First-principles data

With PBEsol on HSE06 geometries, we obtain for an O vacancy with added Cl (charge +1; 0.4 Å into the amorphous SiO2 from the interface; nearest its centre are Cl at 0.0 Å, Si at 2.1 Å and In at 2.6 Å) in a stack of amorphous SiO2 on amorphous InGaZnO4 (model 2) (remark: atoms' shifts narrowly missed their lab check; one small model of the interface; includes a wider rearrangement of the stack) a defect-induced O 1s BE shift in the initial-state approximation (one atom, 3.1 Å from the defect center) of 0.35 eV, a defect-induced O 1s BE shift in the initial-state approximation (one atom, 3.2 Å from the defect center) of 0.43 eV, a defect-induced O 1s core-level binding energy shift (initial-state approximation, single atom at 3.3 Å from the defect centre, lower-valued of 2 groups there) of -0.27 eV, a defect-induced chemical shift of the oxygen 1s binding energy (initial state, one atom, higher-valued of 2 environments at 3.3 Å from the defect centre) of 0.13 eV, a defect-induced Si 2p BE shift in the initial-state approximation (one atom, 3.3 Å from the defect center) of -0.05 eV and a defect-induced O 1s BE shift in the initial-state approximation (one atom, 3.4 Å from the defect center) of 0.29 eV.
Calculations on La on Hf's site (2.8 Å into the monoclinic HfO2(010) from the electrode's outer plane; nearest its centre are La at 0.0 Å, O at 2.3 Å and O at 2.3 Å) in a stack of monoclinic HfO2(010) between TiN(001) electrodes with 3.7 more O per nm² with PBEsol on r2SCAN geometries (remark: atoms' shifts narrowly missed their lab check; one small model of the interface) yield a defect-induced O 1s core-level binding energy shift (initial-state approximation, single atom at 2.3 Å from the defect centre, lower-valued of 2 groups there) of -0.39 eV, a defect-induced chemical shift of the oxygen 1s binding energy (initial state, one atom, higher-valued of 2 environments at 2.3 Å from the defect centre) of -0.21 eV, a defect-induced O 1s core-level binding energy shift (initial-state approximation, single atom at 2.4 Å from the defect centre, lower-valued of 2 groups there) of -0.17 eV, a defect-induced chemical shift of the oxygen 1s binding energy (initial state, one atom, higher-valued of 2 environments at 2.4 Å from the defect centre) of -0.10 eV, a defect-induced O 1s core-level binding energy shift (initial-state approximation, single atom at 2.5 Å from the defect centre, lower-valued of 2 groups there) of -0.29 eV and a defect-induced chemical shift of the oxygen 1s binding energy (initial state, one atom, higher-valued of 2 environments at 2.5 Å from the defect centre) of -0.17 eV.